Calculated properties

| Compound | Space group | Functional | Result |
|---|---|---|---|
| Ba2Mg6In3 | P-62m | r2SCAN meta-GGA | interband ε2 (0.5 eV) 77; interband ε2 (0.75 eV) 46; interband ε2 (1 eV) 24; interband ε2 (1.25 eV) 23; interband ε2 (1.5 eV) 18; interband ε2 (2 eV) 14 |
| Pa2NpO6 | P-3m1 | r2SCAN+U | interband ε2 (3 eV) 0.52; interband ε2 (5 eV) 4.4 |
| Rh3AgZn4 | P4/mmm | r2SCAN meta-GGA | interband ε2 (3 eV) 11; interband ε2 (5 eV) 6.8 |
| Y2Mg2In | R-3m | r2SCAN meta-GGA | interband ε2 (3 eV) 11; interband ε2 (5 eV) 6.0 |